crystal	method	remark	log10 k_des (s⁻¹) at 200 °C	log10 k_des (s⁻¹) at 300 °C	log10 k_des (s⁻¹) at 400 °C
cyclo[CH2CH2CH2CH2CH2] on the Al-terminated D0₂₃-ZrAl3 (110) facet	detailed balance with unit sticking on r2SCAN+rVV10//rev-vdW-DF2	the same calculation in rev-vdW-DF2 missed its lab check on binding energies	12.0	12.5	12.9
SiH3I adsorbed on Sc/Si-terminated ScSi(010) (axes c < a < b)	detailed balance with unit sticking on r2SCAN+rVV10//rev-vdW-DF2	the same calculation in rev-vdW-DF2 missed its lab check on binding energies; a pose with a barely broken bond is lower; some starts fell apart, so it may be short-lived	-4.2	-0.7	1.8